Within r2SCAN meta-GGA, Al2N4SnZn in Pm (lattice parameters set to Sc2ZnSnN4 values) is found to have a harmonic average of the effective mass of holes over crystal directions of 0.519 mₑ. Within GGA-PBEsol, Cl6FeTl in R-3 (remark: doubtful: the gap is so narrow that the bands may be inverted) is found to have a harmonic average of the effective mass of holes over crystal directions of 2.329 mₑ. Within r2SCAN+rVV10, FeSn2C6P6 in P-31m (remark: doubtful) is found to have a harmonic average of the effective mass of holes over crystal directions of 0.355 mₑ. Within GLLB-SC, Br2Cl4Rb2Te in I4/mmm (-1.6% [110] uniaxial strain) is found to have a harmonic average of the effective mass of holes over crystal directions of 1.597 mₑ. Within DFT-LDA, C3H12GaN in R3m (at p = 8 GPa) (remark: doubtful) is found to have a harmonic average of the effective mass of holes over crystal directions of 0.844 mₑ. tetragonal Bi2O9PbTa2 was studied in WC, where its harmonic average of the effective mass of holes over crystal directions equals 0.844 mₑ. CdInLiSe3 in Cm ((010) plane strained biaxially by +3%, remaining dimensions unchanged) was studied in TASK (remark: doubtful), where its harmonic average of the effective mass of holes over crystal directions equals 0.666 mₑ. Si3CSe8 in C2 was studied in vdW-DF2, where its harmonic average of the effective mass of holes over crystal directions equals 1.190 mₑ, its Voigt–Reuss–Hill shear modulus equals 5.68 GPa, its E_VRH equals 15.20 GPa, its Poisson's ratio (Voigt–Reuss–Hill average) equals 0.338 and its speed of sound (longitudinal, polycrystalline) equals 2.695 km/s. Ga2GeMgN4 in Pmm2 was studied in GGA-PBEsol (remark: doubtful), where its harmonic average of the effective mass of holes over crystal directions equals 1.228 mₑ. ordered Ga0.625Al0.375Sb in Amm2 was studied in GGA-PBEsol, where its harmonic average of the effective mass of holes over crystal directions equals 0.077 mₑ. Within GGA-PBEsol, Cs2F5Ni in P4/mmm (remark: doubtful) is found to have a harmonic average of the effective mass of holes over crystal directions of 0.852 mₑ. GaHg2NaS4 in P1 was studied in r2SCAN meta-GGA, where its harmonic average of the effective mass of holes over crystal directions equals 0.493 mₑ.